DFT results

1. Si2CSn (space group #31): MACE-MPA-0 (machine-learned potential) formation energy 0.36 eV atom⁻¹
2. Cu2Sb (space group P4/nmm), Ga substituting for Sb, 1 in 8: PBEsol substitution energy 0.09 eV
3. 1T-hafnium diselenide (space group #164), Ta-for-Hf substitution, 1 in 9: PBEsol theoretical E_LUMO − E_HOMO 0.000 eV
4. SnGeSi2O8 (space group #35): PBEsol+D3 bulk modulus B 242 GPa
5. ZrPtS2Se2 (space group #6): PBE+D3(BJ) electron band mass 0.51 m₀
6. SnHfO4 (space group #109): revPBE theoretical minimum direct energy gap 2.258 eV
7. Cd2STe (space group P3m1), (11-20) surface, 6.5 Å film: PBE theoretical band gap 1.86 eV
8. AgIn (space group #187): PBE average volume per atom 21.4 Å3/atom
9. RuRhAgAl (space group #216), neutral Al-on-Ru antisite, 32-atom cell, from the pure elements: PBEsol (remark: doubtful: it includes the strain energy of another functional's geometry) defect formation enthalpy ΔHf -1.56 eV
10. Ac3In (space group #194), neutral Ac vacancy, 24-atom cell, Ac-rich: r2SCAN defect formation enthalpy ΔHf 0.60 eV
11. SrAgCuSi (space group #160), (11-20) slab, 4.2 Å film: PBEsol electronic DOS in a window of about ±0.2 eV centered on the Fermi energy 0.277 states/eV per atom
12. HfZr (space group #187), Sc-for-Zr substitution, 1 in 18: PET-OMat-S (machine-learned potential) substitution energy -0.10 eV